Calculations on a ferroelectric o-phase (Pca21) HfO$_2$ (111) layer between two grounded Ru (0001) contacts (6 cation planes thick, hcp Ru strained to fit the film, abrupt single-domain model, polarization counted from cubic fluorite, with 1/2 F added for each outermost cation at its top interface, polarized away from the top interface, at the interface that the polarization points away from) with r2SCAN+rVV10 (remark: not checked against measurements) yield an area-normalised count of contacts from film hafnium to electrode ruthenium of 13.4 per nm², a d$_{min}$(Hf_film–Ru_electrode) of 3.51 angstrom and a ⟨d⟩ of Hf(film)–Ru(electrode) contacts of 3.70 angstrom.